Simulation summary

formula & symmetry & case & functional & result \\
\hline
Ca5AuSi2 & Fmmm & Ga-for-Si substitution (Ga_Si), 1/8 substitution & HSE03 & near-Fermi-level density of states (DOS, window half-width ≈ 0.4 eV) 0.504 states/eV per atom \\
Ba2MgZn3Al4 & P-4m2 & - & GGA-PBEsol & near-Fermi-level density of states (DOS, window half-width ≈ 0.4 eV) 0.536 states/eV per atom \\
Y8As3Te4S & R-3m & Cl-for-Te substitution (Cl_Te) (site 2 of 2), x_Cl = 25% & LAK & near-Fermi-level density of states (DOS, window half-width ≈ 0.4 eV) 0.371 states/eV per atom \\
D03 Fe3Al & - & Ag-for-Al substitution (Ag_Al), x_Ag = 25% & HSE & near-Fermi-level density of states (DOS, window half-width ≈ 0.4 eV) 0.395 states/eV per atom; electron spin polarization in an energy window around E_F -39.85 %; net magnetic moment of the simulation cell (spin only) 32.65 Bohr magnetons; largest single-site spin moment (m_max) 2.987 Bohr magnetons \\